| compound | symmetry | case | functional | remark | result |
|---|---|---|---|---|---|
| SrCaW2O8 | I-4 | - | LDA | doubtful | electron band mass 2.96 m_e |
| ZrAuIn | #216 | - | r2SCAN | - | density 9.884 g/cm³; mean NN distance 2.802 Å; lattice parameter along the a axis 6.470 Å; avg. NN distance at the Zr site (4 neighbors) 2.802 Å |
| CaMg2Ag2 | #139 | -1% biaxial strain parallel to (100) | HSE06 | - | density of electronic states g(E) within roughly 0.2 eV on either side of the Fermi level 0.402 states/eV per atom |
| MgCdGe2P4 | #82 | - | PET-OMat-S+D3(BJ) (machine-learned potential) | - | volume per atom 22.0 Å^3/atom |